DFT results

Formula & Space group & System & Functional & Result \\
\hline
Lu3MgAs3Te & P-3m1 & - & hybrid DFT (HSE06) & calculated bandgap energy 0.0 eV \\
CoIrP & F-43m & - & DFT (r2SCAN) & crystallographic density Dx 12.24 g/cm3; energy above the lowest-energy combination of other phases -8 meV/atom; cohesive energy 5.55 eV per atom; DOS(EF) 0.35 per eV per atom \\
Zr5N6 & P6_3/mmc & (10-12) surface plane & DFT (r2SCAN) & γ_surf 1.9 J m-2 \\
B2 nickel monoaluminide & Pm-3m & - & DFT (r2SCAN) & rms Fermi velocity 7.84 10⁵ m/s; ωp (E ∥ a) 7.35 eV; ħω_p,b 7.35 eV; ωp,c 7.35 eV \\
Cd2Si2SbAs3 & C2 & - & hybrid DFT (HSE06) & calculated smallest valence-to-conduction band separation at the same k-point 1.12 eV; calculated E_gap with SO coupling 1.05 eV \\
bismuth orthoborate (BiBO3) & P2_1/c & - & DFT (r2SCAN) & crystallographic density Dx 6.80 g/cm3; energy above the lowest-energy combination of other phases 6 meV/atom; cohesive energy 5.38 eV per atom \\
Ta8Se17 & C2/m & NSP calculation & r2SCAN+rVV10 & crystallographic density Dx 7.76 g/cm3; cohesive energy 5.35 eV per atom; DOS(EF) 0.572 per eV per atom \\
Ca3WO6 & P21/c & - & r2SCAN+rVV10 & elongation of the equilibrium morphology 1; flatness of the equilibrium crystal habit 1.06; area fraction of the dominant facet family in the Wulff shape 19 %; weighted surface energy of the Wulff shape 1.35 J m-2; nanoparticle formation energy (size 5 nm) -2.974 eV per atom; sphericity of the Wulff shape 0.95 \\
Fe8AuB8 & Pmmn & - & DFT (r2SCAN) & crystallographic density Dx 8.27 g/cm3; energy above the lowest-energy combination of other phases 14 meV/atom; cohesive energy 5.55 eV per atom; DOS(EF) 0.46 per eV per atom \\
MgIn3Te4 & Pm-3m & - & DFT (r2SCAN) & magnetic moment 0.0 μ_B/atom \\
Ni10Pd5In5N3 & P4/mmm & - & DFT (r2SCAN) & modulus of rigidity (G) 60 GPa; E-modulus 162 GPa \\
La2Pt5B2 & P4/mmm & - & DFT (LDA) & magnetic moment 0.0 μ_B/atom \\
Os5Ga2Si6 & I4_122 & (001) surface plane & r2SCAN+rVV10 & γ_surf 2.6 J m-2 \\
BeZnGa2As2Te2 & P222_1 & (010) surface plane & DFT (r2SCAN) & γ_surf 0.6 J m-2 \\
Zr2(CN2)N2 & P63/mmc & - & DFT (r2SCAN) & formation energy from the elements -1.3 eV per atom \\
Fe3Ga2 & P4/mmm & (001) surface & RPBE & adsorption energy of atomic oxygen at the GGA-RPBE level 0.60 eV \\
CsSc2Si2Te2 & P-3m1 & - & DFT (r2SCAN) & crystallographic density Dx 4.75 g/cm3; cohesive energy 4.17 eV per atom; DOS(EF) 0.204 per eV per atom \\
Li2SiSe3 & Cmc2_1 & - & hybrid DFT (HSE06) & calculated smallest valence-to-conduction band separation at the same k-point 3.47 eV; calculated E_gap with SO coupling 3.21 eV \\
TaPd3 & Pmmn & (010) surface plane & DFT (r2SCAN) & γ_surf 1.9 J m-2 \\
InAl(BO3)2 & R-3 & neutral O vacancy & r2SCAN with the RPA's correction & RPA-corrected E_f(V_O) 6.36 eV \\
Sc2CuSi2 & P4/mbm & - & DFT (r2SCAN) & mean formation energy of a set of vacancies 1.92 eV \\
NaCo2O4 & P2_1/m & - & r2SCAN+U+rVV10 & calculated smallest valence-to-conduction band separation at the same k-point 1.37 eV \\
Sc2Sn3Cl12 & Pm & - & r2SCAN+rVV10 & crystallographic density Dx 3.01 g/cm3; energy above the lowest-energy combination of other phases 56 meV/atom; cohesive energy 3.80 eV per atom \\
K8FeSb7S16 & C2 & - & r2SCAN+rVV10 & crystallographic density Dx 3.14 g/cm3; energy above the lowest-energy combination of other phases 31 meV/atom; cohesive energy 3.39 eV per atom \\